Q: What does r2SCAN+rVV10 give for the band of the bend of OH bonded to Ga and W (mixed with the W-F stretch of F bonded to W; the lower in wavenumber of 2 such; one mode per cell) at the reacting site after the step O-H* + WF6 → O-WF5* + HF on a-InGaZnO4 terminated by OH at an areal density of 6.9 nm⁻² (in-plane cell area of 1.2 nm²) (remark: such values missed their lab check in r2SCAN+rVV10; one small patch, and a learned potential made the glass; the product may have lower forms)?
A: The harmonic frequency is 695 cm^-1.

Task: estimate the r2SCAN+rVV10 result for the band of the antisymmetric C-H stretch of CH3 bonded to C (4 modes per cell) at the reacting site after the step O-H* + Ru(EtCp)(dmpd) → O-Ru(dmpd)* + EtCpH (dmpd = 2,4-dimethylpentadienyl) on Q³ α-cristobalite SiO2(101) surface (4.9 SiOH nm⁻²) (in-plane cell area of 1.6 nm²) (remark: such values missed their lab check in r2SCAN+rVV10; the product may have lower forms).
Answer: harmonic band position averaged over modes with intensities as weights 3084 cm^-1, ν_anh (Morse estimate) 2956 cm^-1 and harmonic freq. (deuterated, H → D) 2281 cm^-1